We ran r2SCAN+rVV10 on the etch step (*Ge)(*GeH)2GeI + HI(g) → (*GeH)2GeI2 + *GeH (HI breaking the Ge-Ge back bond) on H-covered Ge(110) with one adatom bound to each topmost Ge (in-plane cell area of 1.36 nm²) (remark: other bonds change too) and found that its change in outward dipole moment per cell from the initial surface to the adsorbed products is -0.17 e Å.
We ran r2SCAN+rVV10 on the reaction B(C2H5)3(g) + NH2* → NH(B(C2H5)2)* + C2H6(g) (exchange with a surface group; the two bonds swap partners) at a surface Al atom on otherwise clean AlN(10-10) (a neighbouring N is H-terminated, 1.23 nm² supercell) and found that its transition-state shift in the cell's outward dipole with respect to the surface before the reaction step is 0.11 e Å and its post-step minus pre-step surface dipole moment per cell (outward positive, any released gas excluded) is 0.07 e Å.
When the etch step (*O)3Si(NH2) + HF(g) + NH3(g) → (*O)3SiF + NH3(g) + NH3(g) (HF replacing NH2, with NH3 as the proton's relay) on α-cristobalite SiO2(101) with a surface NH2 density of 4.9 nm⁻² (in-plane cell area of 1.63 nm²) is calculated with r2SCAN+rVV10 (remark: the surface is metastable, as it has a lower form), the post-reaction outward dipole of the simulation cell minus that of the pre-reaction surface (any gas-phase product excluded) is -0.25 e Å.
We ran r2SCAN+rVV10 on the etch step (*Si)2SiCl2 → the surface without it + SiCl2(g) (SiCl2 leaving; once the site has reacted with 1 HCl) on Si0.5Ge0.5(100)(2×1) with two Cl per dimer (one on each atom) (at the Si that starts bonded to Cl at 2.06, Cl at 2.07, Si at 2.36 and Si at 2.38 Å, whose 2.36 Å bond breaks, whose 2.38 Å bond breaks, 1.22 nm² cell) (remark: includes the strain of a crowded layer; one random arrangement of the alloy; other bonds change too) and found that its post-reaction outward dipole of the simulation cell minus that of the pre-reaction surface (any gas-phase product excluded) is 0.03 e Å.
We ran r2SCAN+rVV10 on the reaction SiMe3(NHSiMe3) → SiMe3* + NHSiMe3* (dissociative adsorption) on clean (-111) face of m-HfO2 (simulation cell of area 1.31 nm²) and found that its change in the cell's outward dipole with the products adsorbed, from the surface before the step is 0.44 e Å.
When the reaction Si-H* + In(acac)3 → Si-In(acac)2* + Hacac (ligand exchange on a hydrogen-ended surface) on hydrogen-passivated Si(100)-2×1 surface with one H bonded to each dimer Si atom (simulation cell of area 1.18 nm²) is calculated with r2SCAN+rVV10, the post-step minus pre-step surface dipole moment per cell (outward positive, any released gas excluded) is 0.44 e Å.
When the etch step (*N)2(*NH)SiCl + HF(g) + H2O(g) → (*N)2SiClF + *NH2 + H2O(g) (HF breaking the Si-N back bond (to *NH), with H2O as the proton's relay) on β-Si3N4(0001) with a mixed termination of 6.0 NH and 6.0 Cl per nm² (in-plane cell area of 1.50 nm²) is calculated with r2SCAN+rVV10 (remark: the path runs on past a lower adduct), the post-reaction outward dipole of the simulation cell minus that of the pre-reaction surface (any gas-phase product excluded) is -0.11 e Å.
When the reaction Sb2(g) → Sb2* (adsorption of a growth species) on adsorbate-free AlAs(110) (simulation cell of area 1.36 nm²) is calculated with r2SCAN+rVV10, the change in the cell's outward dipole (with the molecule adsorbed, from the slab before adsorption) is 0.06 e Å.